With r2SCAN+rVV10, we obtain for a surface Hf atom (bonded to 4 O and 2 F, and to O of the adsorbate; 1.1 Å below the adsorbate-free surface's top heavy atom) beside adsorbed atomic O on fluorinated monoclinic HfO2(001), with 7.6 bridging F per nm² (coverage 0.95 per nm²) (remark: one of several forms of this termination; the surface is metastable, as it has a lower form) a shortest bond length Hf-O of 2.03 Å, a longest bond length Hf-O of 2.16 Å, a shortest bond length Hf-F of 2.07 Å, a longest bond length Hf-F of 2.08 Å and a bond length Hf-O (to the adsorbate) of 2.24 Å.